sphalerite-structure ZnS(110), one H₂S for every top Zn, with one third split into SH plus H, etch step *Zn + *SH + HF(g) + H2O(g) → *Zn-F + H2O(g) + H2S(g) (HF turning SH into H2S, with H2O as the proton's relay), surface area of 1.22 nm² per cell; r²SCAN+rVV10 (remark: not checked against measurements; the reference surface relaxed to a lower form); co-adsorption energy of both molecules before reaction (negative if bound) -1.20 eV; overall reaction energy at the most favorable site found, separated reactants to separated products 0.12 eV
hydroxylated (101) face of α-cristobalite (SiO₂) bearing 4.9 Q³ silanols per nm², etch step (*CH2)Si(CH3)3 + HF(g) + NH3(g) → *CH3 + NH3(g) + SiF(CH3)3(g) (HF breaking the last Si-C back bond, with NH3 as the proton's relay), simulation cell of 1.63 nm²; rev-vdW-DF2//r²SCAN+rVV10 (remark: not checked against measurements); co-adsorption energy of the two reactant molecules (negative if bound) -1.59 eV; energy of the separated products relative to the separated reactants -1.20 eV; ΔE_rxn (separated reactants → separated products, best site found) -1.26 eV; final-state energy relative to the separated reactants (products still adsorbed) -2.14 eV; energy to remove the two co-adsorbed product molecules to the gas phase 0.94 eV
Ge(100)-(2×1), with one SH and one H on each dimer, and every SH on the same side of the row, etch step (*Ge)2(*GeH)Ge(SH) + HF(g) + HF(g) → (*Ge)2GeF(SH) + *GeH2 + HF(g) (HF breaking the Ge-Ge dimer bond, with a second HF as the proton's relay), at a site where one Ge atom starts bonded to S at 2.26, Ge at 2.45, Ge at 2.46, Ge at 2.50 Å, 1.28 nm² cell; rev-vdW-DF2//r²SCAN+rVV10 (remark: not checked against measurements); co-adsorption energy of both molecules before reaction (negative if bound) -0.90 eV; net reaction energy including product desorption, relative to the separated reactants -0.23 eV; E(adsorbed products) − E(separated reactants) -0.70 eV; E_des(product) 0.47 eV
Si-H/NH-terminated β-Si₃N₄(0001) at 6.0 and 6.0 nm⁻² respectively, etch step (*N)2(*NH)SiH + HF(g) + HF(g) → (*N)2(*NH)SiF + HF(g) + H2(g) (HF replacing H, with a second HF as the proton's relay), simulation cell of 1.50 nm²; HSE06-D3(BJ)//r²SCAN+rVV10 with a ωB97M-V cluster correction (remark: not checked against measurements); co-adsorption energy of the two reactant molecules (negative if bound) -0.86 eV; energy of the separated products relative to the separated reactants -1.52 eV; final-state energy relative to the separated reactants (products still adsorbed) -1.94 eV; energy to remove the two co-adsorbed product molecules to the gas phase 0.42 eV